| compound | space group | system | functional | remark | result |
|---|---|---|---|---|---|
| Ba3HfO9Ti2 | Pmm2, #25 | uniaxial strain ε = -0.8% along [010] | DFT-r2SCAN | doubtful | hole effective mass (harmonic mean over directions) 1.308 m_e |
| Hf2Se6Zr | - | 2D slab, under an in-plane biaxial strain of +3% | GLLB-SC | - | hole effective mass (harmonic mean over directions) 0.229 m_e |
| GeN8Si5 | I-4, #82 | - | DFT-PBE | doubtful | hole effective mass (harmonic mean over directions) 1.348 m_e |
| CdO6Pt3 | Cmmm, #65 | lattice fixed to that of Pt3ZnO6 | AM05 | doubtful: the gap is so narrow that the bands may be inverted | hole effective mass (harmonic mean over directions) 0.896 m_e |
| Al3AsPSb | P3m1, #156 | - | DFT-PBEsol | - | hole effective mass (harmonic mean over directions) 0.244 m_e |
| AlCuSe4Si | I-4, #82 | - | rSCAN | doubtful | hole effective mass (harmonic mean over directions) 0.693 m_e |
| ilmenite cadmium metastannate | R-3, #148 | biaxially strained by -0.5% in the (0001) plane | DFT-PBEsol | doubtful | hole effective mass (harmonic mean over directions) 2.396 m_e |
| YScGa2O6 | P21/c | -3% biaxial strain in the (001) plane | GLLB-SC | - | hole effective mass (harmonic mean over directions) 1.550 m_e |
| Ge2SSe | P21/m, #11 | - | DFT (LDA) | - | hole effective mass (harmonic mean over directions) 0.353 m_e |
| C3Si2 | R3m, #160 | - | GFN1-xTB (tight binding) | - | hole effective mass (harmonic mean over directions) 0.940 m_e |
| AlGaN7Sc5 | Cm, #8 | - | DFT (LDA) | - | hole effective mass (harmonic mean over directions) 0.467 m_e |
| GaInS6Sc2 | Cm, #8 | biaxially strained by +2% in the (001) plane | r2SCAN+rVV10 | - | hole effective mass (harmonic mean over directions) 0.815 m_e |
| chromium oxybromide (CrOBr) | - | 2D slab | optB86b-vdW | - | hole effective mass (harmonic mean over directions) 0.599 m_e; largest single-site spin moment (m_max) 2.829 Bohr magnetons |
| lithium tetrabromoaluminate (LiAlBr4) | Cmmm, #65 | - | DFT (LDA) | - | hole effective mass (harmonic mean over directions) 0.970 m_e |
| GeO8Si2Ti | P3m1, #156 | at a pressure of 10 GPa | DFT-r2SCAN | - | hole effective mass (harmonic mean over directions) 1.798 m_e |
| HfO12Pb4Sn2Zr | Amm2, #38 | biaxially strained by -0.5% in the (100) plane | DFT-PBEsol | - | hole effective mass (harmonic mean over directions) 0.643 m_e; elastic strain energy 0.590 meV atom⁻¹; mean biaxial stress (tension positive) -1.440 GPa |